First-principles data

Formula; Space group; Case; Method; Remark; Result
m-hafnium oxide; -; (Si_Hf + Sr_Hf) complex, charge -1, spin 1/2, about C1 symmetry, nucleus: Hf with 7 O at 2.01 to 2.33 Å, 2.1 Å from the atom with the most spin; r2SCAN on HSE06 geometries; "this charge is never the stable one; the isotropic part lacks core polarization"; "isotropic ¹⁷⁷Hf hyperfine coupling a -12.4 MHz; axial ¹⁷⁷Hf hyperfine coupling b (A∥ = a + 2b) 0.57 MHz"
Sn–O bond cleavage in Sn(OH)F₂-OSn(OH)₃ (a cluster model of SnO₂) by H₃PO₄ in aqueous solution; -; plus 3 explicit H2O, etchant conc. 1 M, route beginning with attachment of the incoming group to the metal; PBE0-D3(BJ)/SMD//B3LYP-D4; "this method missed its lab check; the change with temperature is unreliable; rough, as its top isn't a saddle; the metal has fewer neighbors than in many solids, so may react far more easily than its film; the metal may hold too few waters; ωB97M-V's barriers on metals are below measured ones; forms with a further bridge, which can be much lower, were left out"; "log10 of the Eyring rate per bond in s⁻¹ (80 °C, 1 mol/L of etchant) 6.1; log10 of the Eyring rate per bond in s⁻¹ (160 °C, 1 mol/L of etchant) 7.4"
interstitial Al at the (11-21) twin boundary in WC-type TaN; -; one solute atom per 0.66 nm²; r2SCAN; "not checked against measurements; the host has moments that may be an artifact"; "Rice-Wang change in the work of separation per solute atom (negative if embrittling) (solute at its most stable site on either fracture surface) -4.35 eV; change in the work of separation per area (solute at its most stable site on either fracture surface) -1.06 J/m²; free-surface segregation energy from an interstitial site in bulk TaN (negative if bound) (solute at its most stable site on either fracture surface) -10.06 eV"
the aqueous cleavage of the Si-N bond of SiF3-N(SiH3)2 (a cluster model of silicon nitride) by water; -; 6 further explicit waters, in pure water, associative path; ωB97M-V/SMD//B3LYP-D4; this method missed its lab check; "Gibbs energy of the reactant complex relative to the separated reactants (25 °C) 25.1 kJ/mol; Gibbs energy of the first intermediate relative to the separated reactants (adduct, 25 °C) -0.5 kJ/mol; Gibbs energy of the second transition state relative to the separated reactants (H transfer, 25 °C) 3.4 kJ/mol; Gibbs energy of the second intermediate relative to the separated reactants (adduct, 25 °C) 0.0 kJ/mol; Gibbs energy of the third transition state relative to the separated reactants (H transfer, 25 °C) 21.2 kJ/mol; Gibbs energy of the third intermediate relative to the separated reactants (adduct, 25 °C) 6.4 kJ/mol"
diffusion of the interstitial H along the Σ11 (113)[1-10] symmetric tilt grain boundary in L12 Al3Sc; -; -; PBEsol; not checked against measurements; "migration barrier (along [1-10]) 0.61 eV; migration barrier (along [33-2]) 0.76 eV; migration barrier in the easiest direction minus the bulk's 0.41 eV; migration barrier in the easiest direction minus the bulk's, plus the segregation energy -0.28 eV"
bare iridium (111) substrate; -; "band of the skeletal bend at CH bonded to two C, Ir and Pt (the higher in wavenumber of 2 such; one mode per cell) at the reacting site after the step Pt(MeCp)Me3 → C9H15Pt* + H* (Pt(MeCp)Me3 dissociates at a C-H bond of the ring's methyl), in-plane cell area of 1.0 nm²"; r2SCAN+rVV10; "not checked against measurements; the product may have lower forms"; infrared intensity (per cell, field normal to the surface) 2.0 km/mol
rearranged F-bearing amorphous Al₂O₃ surface in which 5.4 O atoms per nm² have each been replaced by 2 F; -; reaction O(surface) + 2 HF(g) → 2 F(surface) + H2O(g), surface area of 1.11 nm² per cell; r2SCAN+rVV10; "not checked against measurements; a rebuilt layer, which a real surface needn't reach; one patch of a glass that a learned potential made"; mean reaction energy (from 3.6 per nm² up to this coverage) -1.77 eV
reaction Ru(Me-amd)2(CO)2* → Ru(CH3NC(CH3)NCH2)(Me-amd)(CO)2* + H* on Ru(0001) precovered with 5.0 CH3 per nm²; -; 1.59 nm² cell, Me-amd: N,N'-dimethylacetamidinate; harmonic transition-state theory on RPBE//rev-vdW-DF2; "any barrier to entering the layer is left out; may be too fast, as any rise to the separated fragments isn't counted"; log10 of the reaction probability per collision from the gas (300 °C, if the layer doesn't block it) -29.4
C_O with added F near the a-HfO₂/a-In₂O₃ interface; -; at a depth of 2.3 Å in amorphous In₂O₃ from interface 1; HISS; "one site in one model; one charge is only metastable; the glass itself may hold the carrier; includes a wider rearrangement of the stack; an unsure charge correction; its depth differs with its charge; the same calculation in HSE06 missed its lab check"; transition level above valence band of amorphous In2O3 (+5/+3) 3.08 eV
wurtzite AlN; P63mc; Cr on Al's site, charge +2, spin 1/2, about Cs symmetry, nucleus: Cr with 4 N at 1.79 to 1.81 Å, part of the defect and with the most spin; HSE06; -; "net spin on the atom (in its Voronoi cell) 1.088 electrons; net s spin on the atom (in its PAW sphere) 0.009 electrons; net p spin on the atom (in its PAW sphere) -0.001 electrons; net d spin on the atom (in its PAW sphere) 1.079 electrons"
amorphous In-Ga oxide (In:Ga = 2:1); -; "In atom (with a share of the trapped electrons; neighbours O at 2.15, 2.15, 2.23, 2.25 and 2.33 Å; nearest metal In at 3.07 Å; 2.63 Å from the defect) at interstitial H (charge -1; as a hydroxyl; nearest metals In at 2.6 Å, In at 2.6 Å, Ga at 2.8 Å, Ga at 2.9 Å and In at 2.9 Å)"; HSE06 on r2SCAN geometries; "such values missed their lab check, which had only other elements; a learned potential made the glass; it may ionize in a larger cell; metals trap two of the electrons, and in HSE06 such forms are almost never as stable as charge +1; includes a lasting rearrangement of the glass"; "quadrupole coupling C_Q of ¹¹⁵In 146 MHz; field-gradient asymmetry η 0.43"
bixbyite In2O3; Ia-3; Si on O's site, charge +4, Si relaxed off the site, like an interstitial beside a vacancy, no free-carrier scattering, 1e20 defects/cm³; r2SCAN + T-matrix and Boltzmann transport; "this method missed its lab check on dopants that give free carriers; the defect's scattering is probably a little low"; lattice thermal conductivity at 300 K (with only the defect's force-constant change) 6.39 W/(m K)
a-InGaZnO₄ obtained at a quenching rate of 3 K ps⁻¹; -; "Zn atom (neighbours O at 1.90, 1.94 and 2.07 Å; H at 1.74 Å; nearest metal Ga at 3.18 Å; 1.74 Å from the defect) at an O vacancy holding one H (charge +1; as H on metal; the missing O was bonded to 1 In, 1 Ga and 1 Zn; nearest metals Zn at 1.8 Å, In at 2.0 Å, Ga at 2.5 Å, Ga at 3.3 Å and In at 3.7 Å)"; r2SCAN; "not checked against measurements; a learned potential made the glass; without the cell's charged background, about 0.2 eV higher per unit of positive charge; with the core hole its sign may differ"; "initial-state Zn 1s binding-energy shift (relative to its element's mean in the defect-free film) 0.80 eV; initial-state Zn 1s binding-energy shift (relative to the same atom without the defect) 0.72 eV"
gaseous CrH2; -; name: chromium dihydride; G0W0@ωB97X-D3(BJ)//ωB97X-D3(BJ); not checked against measurements; "binding energy of occupied level 1 (counted from the highest, with levels of like energy grouped) 9.0 eV; binding energy of occupied level 2 (counted from the highest, with levels of like energy grouped) 9.7 eV; binding energy of occupied level 3 (counted from the highest, with levels of like energy grouped) 9.8 eV; binding energy of occupied level 4 (counted from the highest, with levels of like energy grouped) 10.0 eV; binding energy of occupied level 5 (counted from the highest, with levels of like energy grouped) 10.2 eV; binding energy of occupied level 6 (counted from the highest, with levels of like energy grouped) 10.8 eV"
amorphous In-Zn mixed oxide with a molar In-to-Zn ratio of 5:1; -; Zn atom (bonded to 5 O at 1.98 to 2.10 Å), melt-quench model no. 5, without defects; r2SCAN; "such values missed their lab check; a learned potential made the glass"; "quadrupole coupling C_Q of ⁶⁷Zn 15.2 MHz; field-gradient asymmetry η 0.22"
H_i close to the Si(001)–HfO₂ boundary; -; 0.7 Å into the amorphous HfO2 from interface 1, the upper (001) face of Si against HfO2, bonded to 1 O at charge +1, bonded to 1 Hf + 1 Si at charge -1; TASK; "one site in one model; one charge is only metastable; its depth differs with its charge; the same calculation in HSE06 missed its lab check"; transition level above valence band of Si (+1/-1) 1.10 eV
amorphous Ga-Zn mixed oxide with a molar Ga-to-Zn ratio of 1:5; -; "O atom (bonded to 1 Ga and 2 Zn; 3.50 Å from the defect) at an O vacancy with one H 2.3 Å away (charge -1; as H on metal; the missing O was bonded to 2 Ga and 1 Zn; the metals nearest to the vacant site are Ga at 1.6 Å, Ga at 1.8 Å, Zn at 2.5 Å, Zn at 2.9 Å and Zn at 3.3 Å)"; HSE06 on r2SCAN geometries; "such values missed their lab check; a learned potential made the glass; metals trap two of the electrons, and in HSE06 such forms are almost never as stable as charge +1"; quadrupole coupling C_Q of ¹⁷O 6.00 MHz
gas-phase dissociative electron capture by PdF(2,4-pentanedionate) yielding 2,4-pentanedionate and neutral PdF; -; acac: acetylacetonato; ωB97M-V//ωB97X-D3(BJ); not checked against measurements; thermochemical threshold energy at 0 K -0.15 eV
monoclinic ZrO2; P21/c; Ta on Zr's site next to interstitial H, in its lowest form at each charge; DD-r2SCAN; "the pair may not be bound; not checked against measurements"; "transition level above valence band (+2/0) 4.10 eV; pressure coefficient of the transition level's height above the valence band (+2/0) 7 meV/GPa; pressure coefficient of the transition level's depth below the conduction band (+2/0) -5 meV/GPa"
4H-silicon carbide; P6₃mc; sulfur-for-carbon substitution neighboring a vanadium-for-silicon substitution, 4H polytype, charge +1, spin 1, on the quasi-cubic site of C and the quasi-cubic site of Si, about C3v symmetry, nucleus: Si with 3 C at 1.84 to 1.85 Å and 1 S at 2.18 Å, 3.73 Å from the atom with the most spin, mean of 3 alike; PBEsol on HSE06 geometries; the isotropic part lacks core polarization; "isotropic ²⁹Si hyperfine coupling a -10.5 MHz; axial ²⁹Si hyperfine coupling b (A∥ = a + 2b) -1.02 MHz"
second intermediate in the aqueous cleavage of the Si-N bond of Si(NH2)F2-NHSiH3 (a cluster model of silicon nitride) by two HF; -; "3 further explicit waters, etchant at 1 mol/L, its parts already together, associative path; at this point: adduct"; B3LYP-D4/C-PCM; -; Si-N distance (bond to the leaving group) 1.814 Å
NbSi2; P6222; Re migration by the vacancy mechanism, on Nb's site, paired with a vacancy of Nb; PBEsol on r2SCAN geometries; the same calculation in r2SCAN missed its lab check; activation energy of diffusion at a fixed vacancy concentration 4.96 eV
α-quartz germanium dioxide; P3₁21; (N_O + N_O) complex, charge -1, spin 1/2, about C1 symmetry, nucleus: N with 2 Ge at 1.81 Å, part of the defect and with the most spin; HSE06; this charge is never the stable one; "principal ¹⁴N hyperfine value (smallest in size) -12.5 MHz; principal ¹⁴N hyperfine value (middle in size) -12.8 MHz; principal ¹⁴N hyperfine value (largest in size) 106 MHz; core-polarization part of the isotropic ¹⁴N hyperfine coupling -40.1 MHz"
one Re atom on unsupported 1T-PtSe₂ monolayer with one missing Pt atom; -; -; rev-vdW-DF2 on r2SCAN+rVV10 geometries; "not checked against measurements; the top is a crossing of two electronic states; a trap on the path costs more to leave; from below, a trap on the path costs more to leave"; "barrier to pass through the sheet from where it lands (from above) 0.03 eV; barrier to pass through the sheet from where it lands (from below) 2.97 eV"